We ran r2SCAN meta-GGA on a Na2MgSi(0001) slab (No. 194) and found that its ionization energy is 2.12 eV. When the (221) surface of B2 RhAl (Pm-3m) is calculated with r2SCAN meta-GGA, the work function is 4.64 eV. When LaCuTeSe (No. 14) is calculated with r²SCAN+rVV10, the energy of formation is -1.42 eV/atom. We ran r2SCAN meta-GGA on Zr4O2N3 (R-3m) and found that its bulk modulus is 163 GPa. When Cu2GaAlTe4 (No. 82) is calculated with r2SCAN meta-GGA, the shear modulus is 28 GPa and the Young's modulus is 71 GPa. We ran r²SCAN+rVV10 on CuInGeS4 (I-4) and found that its net moment is 0.00 μB/atom. We ran HSE06 hybrid DFT on Ba3Sc2O5F2 (No. 139) and found that its calculated least direct gap is 5.71 eV. We ran r2SCAN meta-GGA on the (001) surface of Mg5RhPd5Pb (P4/nmm) (remark: on (001), S next to Pb, H to Rh) and found that its energy of H2S's fragments side by side in r2SCAN is -0.23 eV. We ran r2SCAN meta-GGA on PrNi4Cd (F-43m) and found that its shear modulus is 55 GPa and its Young's modulus is 144 GPa. When Mg4N2Se (No. 227) is calculated with r²SCAN+rVV10, the bulk modulus is 93 GPa. When Tl2CdO2 (No. 164) is calculated with r2SCAN meta-GGA, the density is 9.62 g/cm³, the energy above competing phases is 9 meV/atom and the cohesive energy is 3.08 eV/atom. When Ba3Ti2O7 (I4/mmm) is calculated with r²SCAN+U+rVV10, the volume is 14.1 Å³/atom. When a GdZn7TiV15O48(-111) slab (No. 1) is calculated with r2SCAN meta-GGA, the surface energy is 0.56 J/m2. We ran r2SCAN meta-GGA on the (141) surface of HfTa2Co2CuInSn2 (Imm2) (no spin) (remark: may be polar) and found that its surface energy is 2.28 J/m2. We ran r2SCAN meta-GGA on the (111) surface of Nb5Co (Cmmm) (no spin) and found that its surface energy is 2.52 J/m2. We ran DFT-LDA on Ni3In2Sb (No. 71) and found that its volume is 16.1 Å³/atom.